PBEsol run on Cs₄LiAgV₂O₈ (No. 8), ε_[100] = -3%, uniaxial finished: V/N = 19 Å^3/atom
PBE run on CaAgCoAs₂ (No. 119), under biaxial strain of -0.5% in the (001) plane finished: V/N = 19 Å^3/atom
GFN1-xTB (tight binding) run on W₄S₅Se₃ (No. 6), ordering with Pm symmetry, 46% of pairs unlike finished: V/N = 18 Å^3/atom
PET-OMat-S (machine-learned potential) run on MgGeSb₂ (No. 33) finished: V/N = 33 Å^3/atom